TaTc (space group #221), (210) surface plane / DFT (r2SCAN) / surface energy σ 3.50 J/m2
Ni4ScSb3O12 (space group #1), (10-1) surface plane / r²SCAN+U+rVV10 / surface energy σ 1.32 J/m2
Y3In (space group #194), (0001) surface plane / DFT (r2SCAN) / surface energy σ 0.99 J/m2
CaPtSi (space group #198), (201) surface plane / DFT (r2SCAN) / surface energy σ 1.23 J/m2
NiGa3(NO2)4(NO3)16 (space group #1), (11-1) surface plane / r²SCAN+rVV10 / surface energy σ 0.22 J/m2
Ta2Be17 (space group #166), (01-11) surface plane / DFT (r2SCAN) / surface energy σ 2.74 J/m2
BaAg4Ga2 (space group #65), (150) surface plane / DFT (r2SCAN) / surface energy σ 0.80 J/m2
ordered Ge0.125Si0.875 (space group #215), (111) surface plane / DFT (r2SCAN) (remark: may be polar) / surface energy σ 1.62 J/m2
Hf2CuSi4 (space group #63), (041) surface plane / DFT (r2SCAN) / surface energy σ 1.78 J/m2
SrRu2Ge2B (space group #123), (001) surface plane / DFT (r2SCAN) / surface energy σ 0.72 J/m2
Mn3FeSi4 (space group R3), (2-1-13) surface / DFT (r2SCAN) / surface energy σ 2.02 J/m2
FePdF6 (space group R-3), (02-21) surface / r²SCAN+U / surface energy σ 0.61 J/m2
PbGeS2 (space group Pmc21), (100) surface / r²SCAN+rVV10 / surface energy σ 0.51 J/m2
Sc4MgRh (space group #216), (111) surface plane / DFT (r2SCAN) / surface energy σ 1.16 J/m2
HfZrN (space group #31), (121) surface plane / DFT (r2SCAN) / surface energy σ 2.30 J/m2
MgGa2SiAs4 (space group #121), (110) surface plane / DFT (r2SCAN) / surface energy σ 0.72 J/m2
V4Ga2N (space group I41/amd), (001) surface / r²SCAN+rVV10 / surface energy σ 2.00 J/m2
Pd7Ag2 (space group #162), (2-1-11) surface plane / RPBE / surface energy σ 0.97 J/m2
Ba2ZnAs2 (space group Ibam), (110) surface / DFT (r2SCAN) / surface energy σ 0.50 J/m2
Sc6TeSe5 (space group #12), (131) surface plane / DFT (r2SCAN) / surface energy σ 0.50 J/m2
NbGaGe (space group #43), (100) surface plane / r²SCAN+rVV10 / surface energy σ 2.09 J/m2
BaAgP (space group #194), (11-24) surface plane / DFT (r2SCAN) / surface energy σ 0.70 J/m2
Pd5InP (space group P4/mmm), (100) surface / DFT (r2SCAN) / surface energy σ 1.48 J/m2
Bi4As3Se (space group #6), (100) surface plane / r²SCAN+rVV10 / surface energy σ 0.39 J/m2